We ran LDA on wurtzite GaN co-doped with Li (8.33% of cation sites) and Si (16.7% of cation sites) (no applied stress, one SQS realization with cell contents Ga₃₆Si₈Li₄N₄₈) (remark: not checked against measurements) and found that its k_t² is 2.0 %.

We ran r²SCAN+rVV10 on the reaction Ru(chd)(CO)3 → Ru(chd)(CO)2* + CO (Ru(chd)(CO)3 = tricarbonyl(1,3-cyclohexadiene)ruthenium) on model native oxide of Cu: Cu₂O(100), bridging OH coverage 5.6 per nm² (1.43 nm² surface unit cell) (remark: this method missed its lab check on barriers) and found that its activation energy E_a referenced to the adsorbed state is 1.04 eV and its energy of the transition state with respect to the separated reactants is 0.26 eV.

When AlMe2Cl adsorbed on hydroxylated α-Al2O3(0001), with 5.1 terminal OH and 5.1 bridging OH per nm² (molecularly adsorbed at 0.73 per nm²) is calculated with r²SCAN+rVV10, the Bader charge on the adsorbate (net, positive for electron loss) is 0.06 e and the shift in the local vacuum level above the surface upon adsorption is 0.21 eV.

When O(ads) on bare Pd(111), atomic adsorption (0.95 adsorbates per nm²) is calculated with r²SCAN+rVV10, the d_min(O_ads-Pd_surf) is 1.97 angstrom.

We ran rev-vdW-DF2 on Si in place of one Ru atom in the top plane of the Ru(10-11) surface (remark: this method missed its lab check on pure metals) and found that its substitution energy E_sub (Si on the Ru site, elemental solid reference states) is -1.79 eV and its energy of segregation from the corresponding site 4.4 Å deep to this site (negative if favorable) is -1.45 eV.

When a Ga atom (bonded to 4 O; 3.80 Å from the defect) at an O vacancy (charge +2; the missing O was bonded to 1 In, 2 Ga and 1 Zn; nearest metals Ga at 2.1 Å, Ga at 2.2 Å, In at 2.5 Å, Zn at 2.8 Å and Ga at 3.7 Å) in a-InGaZnO₄ at a low density of 5.53 g/cm³ is calculated with LAK on r²SCAN geometries (remark: such values missed their lab check; a learned potential made the glass), the gallium-71 quadrupolar coupling C_Q is -20.5 MHz.

When tetrakis(tert-butoxo)hafnium adsorbed on a full inhibitor layer of ethanol (bound by EtOH → C2H5O* + ½ H2; 4.7 per nm²), less one molecule per cell, on bare Cu(111) (1.48 nm² cell) is calculated with rev-vdW-DF2//r²SCAN+rVV10 (remark: not checked against measurements), the E_ads of the molecule (negative = bound) is -0.77 eV.

When a C atom (bonded to O and 2 C, and to Rh of the surface; C-O 1.37 Å, C-C 1.47 to 1.52 Å, C-surface Rh 2.12 Å) of intact adsorbed hexafluoroacetylacetone (enol) on bare Rh(111) (coverage 1.01 per nm²) is calculated with r²SCAN+rVV10, the height h above the top non-H atom of the adsorbate-free slab is 2.0 angstrom.